DFT results

## amorphous In-Ga-Zn oxide (In:Ga:Zn = 3:1:1), O atom (bonded to 3 In at 2.01 to 2.19 Å), defect-free, quenched sample 8
r2SCAN with semicore states results
remark: such values missed their lab check; a learned potential made the glass
¹⁷O quadrupolar coupling constant C_Q: 6.23 MHz

## reaction Cu(acac)2(g) + 3 O3(g) → Cu(s) + 2 CH3C(O)CHO(g) + 2 CH2CO(g) + 3 O2(g) + H2O(g), acac: acetylacetonate
ωB97M(2) with measured sublimation enthalpies results
remark: the same calculation in ωB97M-V missed its lab check
ΔH(298 K) of reaction: -7.53 eV

## GaN(10-10) (clean surface), N atom (bonded to 2 C and Sn, and to Ga of the surface; one of 2 alike) of intact adsorbed Sn(NMe2)4, surface coverage 1.01 nm⁻²
PBEsol ΔSCF on r2SCAN+rVV10 geometries results
remark: its lab check passed, but had no case like this
N 1s BE (vs. E$_{vac}$ of the adsorbate-free surface, one-point calibration to experiment): 403.70 eV
nitrogen 1s core-electron binding energy shift (ΔCEBE) from the same level in the substrate: 1.62 eV

## ZrSi$_2$ (space group Cmcm, #63), free-standing [100] NW (diameter 0.83 nm), wire stoichiometry Zr$_4$Si$_8$, 12 atoms in the 1D unit cell
PBEsol on rescaled r2SCAN geometries results
remark: not checked against measurements; partly reconstructed from the ideal cut
per-atom excess energy E$_{exc}$ vs. bulk (0 K): 0.991 eV atom⁻¹
surface excess energy based on nominal area at 0 K: 2.01 J/m^2

## c-BN, boron-site iron (Fe$_\text{B}$), defect charge -2, spin moment 3 μ$_B$, concentration 1·10²⁰ cm⁻³, neglecting scattering by free electrons and holes
PBEsol (partly with r2SCAN force constants) + T-matrix and Boltzmann transport results
remark: the same calculation in r2SCAN missed its lab check on dopants that give free carriers; leaves out scattering by the defect's spin or reorientation; from a small supercell, whose images affect the defect strongly
lattice thermal conductivity κ$_L$ at 300 K in the mass-only approximation for defect scattering: 390 W/mK

## the reaction Ru(EtCp)2(g) + 1/2 [Al(N(CH3)2)3]2(g) → RuAl(s) + 2 cyclo[C(CHCH3)CHCHCHCH](g) + 3 CH3NCH2(g) + 5/2 H2(g)
optB88-vdW//rev-vdW-DF2 results
remark: this method missed its lab check, putting depositions too far uphill
reaction energy (electronic): 6.55 eV
free energy of reaction, ΔG$_r$, at 200 °C and a partial pressure of 1 bar for each gas: 1.07 eV
free energy of reaction, ΔG$_r$, at 300 °C and a partial pressure of 1 bar for each gas: 0.11 eV
free energy of reaction, ΔG$_r$, at 400 °C and a partial pressure of 1 bar for each gas: -0.85 eV

## cubic GaAs, hydrogen interstitial defect adjacent to gallium-site silicon (H$_\text{i}$–Si$_\text{Ga}$), lowest-energy structure taken separately for each charge
DD-r2SCAN results
algebraically smallest eigenvalue of P$_{ij}$, the elastic dipole tensor, in the 0 charge state (positive if the crystal expands): -1.1 eV
median of the three elastic dipole tensor eigenvalues for the defect with charge 0 (positive when the crystal tends to expand): 0.1 eV
highest principal component of the elastic dipole tensor, P$_{max}$ (charge state 0, positive for expansion of the host): 0.1 eV

## otherwise Cl-terminated Si(001)-(2×1), reaction F* + H* → HF(g) (recombinative desorption) at the two atoms of one dimer (Si-F and Si-H), computational cell spanning 2.36 nm^2
transition-state theory on r2SCAN+rVV10 results
remark: this method missed its lab check on barriers; the products lie above the transition state; the saddle may be that of another motion
common logarithm of the barrier-crossing rate coefficient in s⁻¹ at 400 °C: -7.4
common logarithm of the barrier-crossing rate coefficient in s⁻¹ at 600 °C: -2.4
common logarithm of the barrier-crossing rate coefficient in s⁻¹ at 800 °C: 0.8
common logarithm of the barrier-crossing rate coefficient in s⁻¹ at 1000 °C: 2.9

## monoclinic HfO2 (space group P21/c), Ba on Hf's site next to S on O's site, charge -1, spin 1/2, on the O site with 3 Hf at a mean 2.08 Å, about C1 symmetry, nucleus: Hf with 6 O at 2.00 to 2.22 Å and 1 S at 2.51 Å, 2.51 Å from the atom with the most spin
DD-PBE0 on HSE06 geometries results
remark: this charge is never the stable one; the isotropic part lacks core polarization
isotropic component of the ¹⁷⁷Hf hyperfine tensor: -8.84 MHz
¹⁷⁷Hf anisotropic hyperfine parameter b (A∥ = a + 2b): 0.81 MHz

## gas-phase dissociation Sc(NH2)(NEtMe)2⁻ → Sc(NEtMe)2 + NH2⁻
ωB97M-V//ωB97X-D3(BJ) results
remark: not checked against measurements
ΔE$_{diss}$(0 K): 3.81 eV

## substitutional Sb on the Ni site in amorphous Ni$_{50}$Ta$_{50}$, mean value over the sites sampled
PBEsol on r2SCAN geometries results
remark: not checked against measurements; a learned potential made the glass; only 2 sites gave a value; sites were chosen for an easy hop of the host's atom
binding energy to a neighboring Ni vacancy (positive = attractive): 0.45 eV

## beta-Ga$_2$O$_3$ (space group C2/m, #12), gallium monovacancy adjacent to gallium-site titanium (V$_\text{Ga}$–Ti$_\text{Ga}$), charge +1, spin 1/2, on the Ga site with 4 O at a mean 1.84 Å and the Ga site with 4 O at a mean 1.84 Å, about C2 symmetry, nucleus: O with 2 Ga at 1.98 to 1.99 Å, with the most spin, mean of 2 alike
r2SCAN on HSE06 geometries results
remark: the ground state is unsure; may be spin-contaminated
¹⁷O C$_Q$: -14.4 MHz
spin density integrated over the atom's Voronoi cell: 0.912 electrons

## elementary step SiH$_3$Cl* → SiH$_2$Cl* + H* on CoSi(100) (Co/Si termination, CO precoverage 3.4 nm⁻²), periodic surface cell of 1.17 square nanometres
harmonic transition-state theory on optB88-vdW//rev-vdW-DF2 results
remark: the same calculation in rev-vdW-DF2 missed its lab check on clean surfaces' barriers; it may split as it lands
log10 k$_f$(200 °C) in s⁻¹: 10.0
log10 k$_f$(300 °C) in s⁻¹: 10.6
log10 k$_f$(400 °C) in s⁻¹: 11.1

## MoSi$_2$ (space group I4/mmm, #139), silicon-site magnesium (Mg$_\text{Si}$), chemical potentials bounded by the elemental phases or spontaneous vacancy formation, competing compounds not considered
DFT-r2SCAN results
remark: not checked against measurements; may not be converged with the cell's size
solution energy of Mg under Mo-rich conditions, relative to bulk Mg: 0.55 eV
solution energy of Mg under Si-rich conditions, relative to bulk Mg: 1.26 eV

## grain boundary diffusion of P along the Σ5 (310)[001] symmetric tilt grain boundary in fcc Ir
RPBE results
remark: the same calculation in r2SCAN missed its lab check
ΔE for moving the solute from its most stable bulk Ir site to the segregation site (negative = downhill): -2.15 eV

## aqueous conversion of [Zn(C3H4N2)2(OH)(H2O)]⁺ (distorted tetrahedral, singlet, ligand bound by 2 ring N, protonated at ring N ×2) to [Zn(C3H4N2)2(OH)(H2O)2]⁺ (trigonal bipyramidal, singlet, ligand bound by 2 ring N, protonated at ring N ×2), balanced by liquid water; ligand, in any protonation state: imidazole
PBE0-D3(BJ)/SMD//B3LYP-D4 with no outer waters results
remark: not checked against measurements
standard Gibbs energy difference (products − reactants) at 25 °C: 16.1 kJ mol⁻¹